Calculated properties

crystal; case; theory; remark; transition level ε(0/−2) measured down from the CBM [eV]; transition level ε(0/−2) measured from the VBM [eV]
a-InGaZnO₄:O_i; peroxo site, q = 0 geometry: d(O–Ga) = 1.88 Å, d(O–Zn) = 2.07 Å, d(O′–Zn) = 2.00 and 2.22 Å; HISS; "a learned potential made the glass; not checked against measurements, and a related check on crystals missed; one site in one model; includes a lasting rearrangement of the glass"; 1.53; 1.96